Relaxed structures from a DFT study of the aqueous cleavage of the Si-O bond of Si(OH)3-OSi(OSiH3)3 (a cluster model of SiO2) by OH⁻; 3 further explicit waters

They can include metastable forms and fragments. Learned potentials proposed many of the starting structures.

The reactants' complex (19 H, 11 O and 5 Si atoms, charge -1, singlet), relaxed in B3LYP-D4 in a continuum of water:
35
pbc="F F F"
O 3.159 -0.474 1.321
Si 1.593 0.057 1.212
O 1.439 1.495 1.851
O 0.659 -1.12 1.895
O 1.228 0.08 -0.413
Si 0.312 -0.567 -1.566
O 1.016 -1.877 -2.208
Si 2.215 -3.003 -2.097
O -1.141 -1.012 -0.958
Si -1.92 -2.411 -0.52
O 0.063 0.511 -2.743
Si -0.499 1.987 -3.211
O -2.333 1.259 0.423
O -0.306 3.071 0.696
O -1.712 -0.084 2.794
O -0.021 1.735 4.025
H 3.368 -1.327 0.911
H 0.574 1.674 3.212
H -0.237 -0.829 2.204
H 1.599 -4.349 -2.124
H 3.132 -2.845 -3.249
H 2.962 -2.816 -0.829
H -2.874 -2.068 0.555
H -2.647 -2.951 -1.692
H -0.934 -3.408 -0.044
H -0.195 2.15 -4.65
H 0.176 3.051 -2.428
H -1.962 2.06 -2.988
H -1.998 0.548 -0.152
H 0.073 3.397 -0.133
H 0.408 2.484 1.106
H -2.014 0.4 1.988
H -1.238 0.6 3.323
H -0.34 2.649 4.038
H -1.604 1.93 0.452

The products' complex (19 H, 11 O and 5 Si atoms, charge -1, singlet), relaxed in B3LYP-D4 in a continuum of water:
35
pbc="F F F"
O 1.311 4.602 -0.828
Si 1.302 3.018 -0.389
O 2.77 2.675 0.264
O 1.006 2.125 -1.717
O 0.407 -0.343 -1.359
Si -1.006 -0.691 -0.747
O -1.767 -1.928 -1.527
Si -1.452 -3.088 -2.651
O -2.038 0.576 -0.756
Si -3.059 1.521 0.113
O -0.911 -1.199 0.835
Si -1.316 -2.58 1.651
O 0.127 2.911 0.742
O 2.534 -1.51 -0.396
O 2.961 0.284 1.538
O 0.373 0.782 2.372
H 1.683 4.834 -1.691
H 2.895 1.804 0.718
H 0.768 1.139 -1.588
H -0.202 -3.814 -2.314
H -1.313 -2.48 -3.997
H -2.59 -4.037 -2.653
H -4.447 1.016 -0.044
H -2.99 2.905 -0.407
H -2.704 1.501 1.552
H -0.672 -3.757 1.019
H -2.786 -2.767 1.653
H -0.827 -2.424 3.04
H 0.172 2.144 1.374
H 1.695 -1.098 -0.781
H 2.264 -2.382 -0.072
H 3.742 0.072 2.07
H 2.868 -0.448 0.863
H 1.319 0.561 2.212
H -0.117 0.076 1.903

An intermediate (19 H, 11 O and 5 Si atoms, charge -1, singlet), relaxed in B3LYP-D4 in a continuum of water:
35
pbc="F F F"
O -1.256 -2.439 1.777
Si -0.083 -1.232 1.673
O -0.112 -1.04 3.437
O -0.583 0.376 1.409
O 0.043 -1.45 -0.077
Si -0.263 -0.585 -1.375
O 0.843 0.619 -1.562
Si 0.846 2.185 -2.094
O -1.745 0.099 -1.417
Si -2.971 0.717 -0.508
O -0.158 -1.542 -2.694
Si -0.921 -1.844 -4.12
O 3.136 -0.03 0.11
O 1.698 2.05 1.441
O 1.49 1.109 4.157
O 1.577 -1.567 1.774
H -1.509 -2.776 0.906
H -0.996 -1.069 3.828
H -0.9 0.809 2.215
H 0.439 2.229 -3.52
H 2.225 2.699 -1.949
H -0.094 3.003 -1.294
H -4.113 0.912 -1.437
H -2.608 2.029 0.072
H -3.382 -0.227 0.555
H -0.117 -2.843 -4.86
H -2.281 -2.382 -3.871
H -1.03 -0.599 -4.92
H 2.642 -0.644 0.706
H 2.371 1.467 1.029
H 0.867 1.548 1.297
H 0.891 0.346 3.97
H 1.647 1.5 3.272
H 2.506 0.132 -0.617
H 1.902 -1.563 2.686
